Computed values

Q: What does r2SCAN give for Ag2BeSnS4 in I-4?
A: The mean vibrational wavenumber of the Ag sublattice is 69 cm⁻¹, the mean vibrational wavenumber of the Be sublattice is 458 cm⁻¹, the mean vibrational wavenumber of the Sn sublattice is 143 cm⁻¹ and the mean vibrational wavenumber of the S sublattice is 254 cm⁻¹.

Q: What does r²SCAN+SOC give for electrons in LiSr3TaO6 in R-3c?
A: The absolute Seebeck coefficient S(T = 900 K) at doping level N = 1e+18 cm⁻³ is -750 μV K⁻¹, the absolute Seebeck coefficient S(T = 900 K) at doping level N = 1e+19 cm⁻³ is -552 μV K⁻¹, the absolute Seebeck coefficient S(T = 900 K) at doping level N = 1e+20 cm⁻³ is -354 μV K⁻¹ and the absolute Seebeck coefficient S(T = 900 K) at doping level N = 1e+21 cm⁻³ is -156 μV K⁻¹.

Q: What does r2SCAN give for MgB12C2 in Imma (temperature: 300 K)?
A: The phonon frequency below which 50% of the heat is carried is 158 cm⁻¹ and the phonon frequency below which 90% of the heat is carried is 419 cm⁻¹.

Q: What does r2SCAN give for CaBi2Ta2O9 in Cmc2_1 (remark: signs depend on the cell's orientation)?
A: The second-order NLO tensor element d33 is -5.36 pm/V, the second-order NLO tensor element d32 is -2.05 pm/V and the second-order NLO tensor element d31 is -0.06 pm/V.